Computed values

Formula; Symmetry; Method; Remark; Alloy formation enthalpy from the Fm-3m parent compounds RbF and CsF [meV per atom]
cubic ordered Cs₀.₇₅Rb₀.₂₅F; Pm-3m, No. 221; AM05; doubtful: it includes the strain energy of another functional's geometry; 8.679